Within PBE+D3(BJ), a nanosheet of monoclinic WMoS2Se2 [Cm] (2L) (remark: doubtful) is found to have an ionization energy of 5.14 eV. Li2TaNbO6 [Amm2] was studied in PBE, where its isotropic aggregate V_S equals 2.168 km/s and its Debye characteristic temperature from elastic data equals 299.2 K. Within PBEsol, a slab model of the (10-10) surface of silicon(IV) oxide (SiO2) (≈7 Å thick, O → Se substitution at the outermost O sites) is found to have an ionization energy of 6.11 eV. A Lu-on-Sc substitution in tetragonal ScSbO4 [I-4] (substituted fraction x = 1/8) was studied in PET-OMat-S (machine-learned potential), where its substitution energy equals -0.37 eV. A neutral Al vacancy defect in hexagonal Ti4AlC2As [P-6m2] (32-site supercell, all Δμ = 0 relative to the elemental phases) was studied in PBEsol, where its E_f equals 3.00 eV. A nanosheet of α-platinic oxide [P-3m1] (2L) was studied in LDA, where its conduction band minimum below the vacuum level equals 6.01 eV. A (11-20) slab of hexagonal TaNb2P3 (tantalum niobium phosphide) [P-6m2] (t_film = 6.7 Å) was studied in PBE, where its surface energy γ equals 2.36 J/m². ScInN2 [P3m1] was studied in r2SCAN, where its cell parameter a equals 3.257 Å and its length of lattice vector c equals 15.77 Å. Within PBE, a (100) slab of tetragonal InGaAl2N4 (indium gallium aluminum nitride) [I-4] (t_film = 9.2 Å) is found to have a calculated smallest valence-to-conduction band gap at the same k-point of 0.574 eV. Within r2SCAN+rVV10, a nanosheet of rhombohedral dibismuth triselenide [R-3m] (2L) is found to have an ionization energy of 5.78 eV. Within PW91, a Ta-on-Hf substitution (site 2 of 2) in orthorhombic Hf3WSi8 (hafnium tungsten silicide) [Amm2] (substituted fraction x = 1/12) (remark: doubtful: it includes the strain energy of another functional's geometry) is found to have a substitution energy of 0.80 eV. Within PBE, a (010) slab of orthorhombic Mg-Cu compound Mg3Cu5 [Amm2] (t_film = 6.0 Å) (remark: doubtful: the k-mesh, or the interpolation on it, may be too coarse) is found to have an electronic DOS in a window of about ±0.2 eV centered on the Fermi energy of 0.435 states/eV per atom. A (11-20) slab of rhombohedral Au-Ag compound AuAg [R-3m] (t_film = 7.3 Å) was studied in PBE+rVV10L (remark: doubtful: it includes the strain energy of another functional's geometry), where its surface energy γ equals 1.23 J/m². Within PBE, monoclinic Mn3FeCo4P4 (manganese iron cobalt phosphide) [Pm] is found to have a magnetic moment per atom of 0.90 μB per atom. Within PBE, a neutral H interstitial in CuPt [P4/mmm] (24-atom cell, Pt-rich) is found to have an E_f of 0.43 eV. Within LAK, Au6SbAsS6 [R3] (remark: doubtful: it includes the strain energy of another functional's geometry) is found to have a heat of formation of -0.20 eV atom⁻¹. Within rigid-ion Morse (force field), a (100) slab of tetragonal ordered Ti0.5Zr0.5O2 [P-42_1m] (t_film = 4.8 Å) is found to have a surface energy γ of 2.11 J/m². An Al-on-Ni substitution (4-fold site) in rhombohedral Sr-Hf-Ni-Bi compound SrHfNi2Bi2 [R3m] (Al doping level: 12.5%) was studied in PBEsol, where its cell parameter a equals 4.407 Å, its length of lattice vector c equals 25.17 Å, its average distance from the impurity site to the 4 nearest atoms equals 2.753 Å and its lattice volume change on a per-atom basis equals 4.038 %. Within SevenNet-0 (machine-learned potential), a (110) slab of tetragonal Ni-Ag-Cu-Al compound NiAgCu2Al2 [P4mm] (t_film = 6.4 Å) is found to have a surface energy γ of 1.11 J/m². Within PBEsol, BaSrCa2F8 [P2/m] is found to have an effective mass of electrons of 0.54 m_0. A nanosheet of monoclinic manganese selenophosphate (MnPSe3) [C2/m] (layer count 1) was studied in LDA, where its E_vac − E_F equals 5.05 eV. Within revPBE+D3(BJ), hexagonal ordered In0.5Ga0.5Se [P-6m2] is found to have a calculated largest gap near E_F of 0.579 eV and a calculated gap between the highest occupied and lowest unoccupied levels of 0.579 eV. sillimanite (Al2SiO5) [Pnma] was studied in PBEsol, where its heat of formation equals -3.04 eV atom⁻¹. As measured, it has a formation enthalpy of -2586.4 kJ/mol (sillimanite, 298 K). A nanosheet of GeSi3H (outermost H replaced by Br) was studied in PBEsol, where its avg. NN distance r_NN equals 2.322 Å, its geometric thickness (center to center of the outermost atoms) equals 14.99 Å and its distance from a substituent to the closest unsubstituted atom of the slab equals 2.224 Å.